{"formula": "ordered AlP₀.₆₂₅As₀.₃₇₅", "sg": "No. 6", "case": "lattice parameters set to Ga₈P₅As₃ values", "xc": "PBE", "remark": "doubtful", "electron effective mass m* [m_e]": 0.32}
{"formula": "L11 CuNi", "case": "uniaxial [0001] strain of -1.5%", "xc": "MEAM (force field)", "energy difference ΔE with respect to the unstrained lattice [meV atom⁻¹]": 2.149, "applied uniaxial stress (σ > 0 for tension) [GPa]": -4.048}
{"formula": "Ge4STe3", "sg": "Pm", "case": "+1.5% biaxial strain in the (001) plane", "xc": "rev-vdW-DF2", "unit-cell edge length a [Å]": 4.383, "unit-cell edge length b [Å]": 4.178, "length of lattice vector c [Å]": 11.93, "ρ [g/cc]": 5.380, "mean nearest-neighbour (NN) spacing [Å]": 2.717, "distance from germanium to the closest atom in its first coordination shell [Å]": 2.490}
{"formula": "HfCoSiGe", "sg": "Pm", "xc": "PBE", "remark": "doubtful: it includes the strain energy of another functional's geometry", "ΔHf [eV/atom]": -0.3}
{"formula": "CdTi₂Si", "sg": "No. 47", "xc": "PBE", "density of states within about 0.4 eV of the Fermi energy [states/eV per atom]": 0.857}
{"formula": "RhFeSi", "sg": "No. 62", "xc": "PBE", "maximum atom-resolved spin moment [μ_B]": 2.300}
{"formula": "ordered AlP₀.₅As₀.₅", "sg": "No. 160", "xc": "r²SCAN", "remark": "doubtful: it includes the strain energy of another functional's geometry", "ΔHf [eV/atom]": -0.7}
{"formula": "TaV3O8", "sg": "Cmmm", "case": "+1.6% biaxial strain in the (100) plane", "xc": "PBE", "calculated VBM–CBM gap [eV]": 0.0}
{"formula": "Al₂YN₃", "sg": "No. 15", "xc": "PBEsol", "calculated minimum vertical band gap [eV]": 2.254}
{"formula": "Co₃RuSi₈", "sg": "No. 12", "xc": "PBE", "density of states within about 0.4 eV of the Fermi energy [states/eV per atom]": 0.406}
{"formula": "CdMnTe₂", "sg": "No. 160", "case": "ferromagnetic", "xc": "mBJ", "net magnetization [μB/atom]": 1.2}
{"formula": "ordered AlSb₀.₂₅As₀.₇₅", "sg": "No. 215", "xc": "PBEsol", "remark": "without LO-TO splitting", "ω_max(Γ) [1/cm]": 382}